Compound & Space group & Case & Method & Remark & Result & experiment \\
\hline
(100) Mn3Si surface & Pmmn, No. 59 & 4.1 Å film & HSE06 & - & calculated band gap 0.00 eV & bulk Mn3Si (Fm-3m): band gap 0 eV (metallic, no gap) \\
LaScAl4 & Pmma, No. 51 & substitutional cadmium impurity at the aluminum site (site 1 of 3), 1 in 16 & PBEsol & - & density of states within about 0.4 eV of the Fermi level 0.605 states/eV per atom & - \\
Cu4TeSeS2 & P1 & - & SOGGA & doubtful: it includes the strain energy of another functional's geometry & formation energy -0.03 eV per atom & - \\
LaFeCN & P4/nmm, No. 129 & - & PBEsol & - & formation energy -0.68 eV per atom & - \\
Ca2Hf3O8 & C2/m & (100) surface, 5.2 Å film & HSEsol & - & calculated smallest direct gap 4.647 eV & - \\
Ta3W2Mo & Cmmm, No. 65 & neutral tantalum antisite on the tungsten site (site 2 of 3), 36-atom cell, from the pure elements & PBEsol & - & formation energy 0.32 eV & - \\
K2NiF4-type Ca2SiO4 & I4/mmm, No. 139 & substitutional magnesium impurity at the calcium site, 1 in 10 & PBEsol & - & substitution energy 1.91 eV & - \\
NbCo4Pt & F-43m, No. 216 & - & r2SCAN & - & lattice constant a 6.708 Å & - \\
NbW3Se5Te3 & P3m1, No. 156 & substitutional phosphorus impurity at the selenium site (site 3 of 5), 1 in 15 & HSE06 & - & density of states within about 0.4 eV of the Fermi level 0.294 states/eV per atom & - \\
ordered Ta0.25Nb0.75Sn2 & P422, No. 89 & - & r2SCAN & - & volume 22.4 Å³ per atom & - \\
MnCo5Ga2 & I4/mmm, No. 139 & - & PET-OMat-S (machine-learned potential) & - & shear modulus (Hill average) 72.89 GPa; Young's modulus (Hill average) 189.9 GPa; elastic constant C11 290.8 GPa; elastic constant C12 47.02 GPa; elastic constant C13 139.7 GPa; elastic constant C33 209.8 GPa & - \\
wolframite InTaO4 & - & substitutional carbon impurity at the oxygen site (next to 1 In and 2 Ta), 1 in 16 & mTASK & - & net spin moment of the cell 2 μB; largest spin moment on one atom 0.857 μB & - \\
ordered In0.25Ga0.375Al0.375P & Pm, No. 6 & substitutional silicon impurity at the aluminum site (site 2 of 3), 1 in 6 & r²SCAN+rVV10 & doubtful: the moment doesn't fit the electron count, so bands are partly filled on this k-mesh & net spin moment of the cell 0.546 μB; largest spin moment on one atom 0.068 μB & - \\
TiMoCo6 & P4/mmm, No. 123 & - & PBEsol & - & density of states within about 0.4 eV of the Fermi level 1.062 states/eV per atom & - \\
BaTiNiP2 & I-4m2 & neutral Ti-on-Ni antisite, 25-atom cell, from the pure elements & r2SCAN & - & formation energy 0.44 eV & - \\
Zr2Sn3S5Se5 & Cm & sheet, 1 layer & HSE06+D3(BJ) & - & calculated band gap 0.90 eV & - \\
(100) Hg3STe2 surface & Imm2, No. 44 & 11.2 Å film & r²SCAN+D4 & - & surface energy 0.24 J/m² & - \\
(10-10) ordered Mg0.5Zn0.5S0.5Se0.5 surface & P63mc, No. 186 & 3.5 Å film & AM05 & doubtful: it includes the strain energy of another functional's geometry & surface energy 0.40 J/m² & - \\
Ti2Al3 & I4/mmm, No. 139 & - & HSE06 & doubtful: it includes the strain energy of another functional's geometry & formation energy -0.14 eV per atom & - \\
Nb9Te16Se2 & Cm, No. 8 & far pair & PBEsol & - & density of states within about 0.4 eV of the Fermi level 0.412 states/eV per atom; interaction energy of the pair (negative for attraction) -0.088 eV & - \\
(110) Sc8C2N3 surface & C2/m, No. 12 & 16.6 Å film & r2SCAN & - & work function 3.19 eV & - \\
InBN2 & I-42d, No. 122 & - & PBEsol & - & shear modulus (Hill average) 124.6 GPa; Young's modulus (Hill average) 316.8 GPa; elastic constant C11 421.7 GPa; elastic constant C12 145.5 GPa; elastic constant C13 186.3 GPa & - \\
ordered V3Sn0.5Ge0.5 & Pm-3, No. 200 & - & LDA & - & density of states within about 0.4 eV of the Fermi level 1.362 states/eV per atom & - \\
Hg5ZnS3Se3 & P3m1 & P substituting for Se (site 1 of 3), 1 in 9 & r2SCAN & - & substitution energy 1.27 eV & - \\
(010) La6P5S surface & C2/m, No. 12 & 6.3 Å film & r²SCAN+D4 & - & surface energy 1.58 J/m² & - \\
delafossite CuInO2 & - & - & N12-SX & - & calculated widest gap near the Fermi level 1.730 eV; calculated gap between filled and empty levels 1.730 eV & - \\
AlNbO4 & P2, No. 3 & substitutional fluorine impurity at the oxygen site (site 4 of 6), 1 in 24 & DSH & - & calculated gap between filled and empty levels 4.217 eV; net spin moment of the cell 1 μB & - \\
(010) ZrGe surface & Cmcm, No. 63 & 20.1 Å film & GAM & - & density of states within about 0.2 eV of the Fermi level 0.523 states/eV per atom & - \\
ordered PbS0.625Se0.375 & Pm, No. 6 & substitutional chlorine impurity at the sulfur site (site 2 of 5), 1 in 10 & LDA & - & substitution energy -0.25 eV & - \\
AlZn7S5Te3 & P1 & close pair & B1WC & doubtful: it includes the strain energy of another functional's geometry & interaction energy of the pair (negative for attraction) -0.893 eV & - \\
LaAg3Zn2 & P6/mmm, No. 191 & neutral silver antisite on the zinc site, 36-atom cell & PBEsol & - & density of states within about 0.4 eV of the Fermi level 0.578 states/eV per atom & - \\
WMo2S5Te & P3m1, No. 156 & substitutional arsenic impurity at the tellurium site, 1 in 7 & r2SCAN & doubtful: the moment doesn't fit the electron count, so bands are partly filled on this k-mesh & calculated gap between filled and empty levels 0.000 eV & - \\